First-principles data

At the HSE06 level, C(Al) in α-Al2O3 (charge +2, spin 1/2, about C1 symmetry, nucleus: Al with 6 O at 1.83 to 1.97 Å, 1.86 Å from the atom with the most spin) shows a quadrupole coupling eQVzz/h of ²⁷Al of -2.00 MHz, a field-gradient asymmetry η of 0.61, a net spin on the atom (in its Voronoi cell) of -0.008 electrons, a net s spin on the atom (in its PAW sphere) of -0.003 electrons, a net p spin on the atom (in its PAW sphere) of -0.005 electrons and a net d spin on the atom (in its PAW sphere) of -0.001 electrons.

According to DD-PBE0 on HSE06 geometries, a nearest-neighbor H(i)–V(N) pair in AlN (charge -1, spin 1/2, about C1 symmetry, nucleus: Al with 3 N at 1.90 to 1.92 Å, with the most spin) has a quadrupole coupling eQVzz/h of ²⁷Al of -3.32 MHz and a net spin on the atom (in its Voronoi cell) of 0.181 electrons.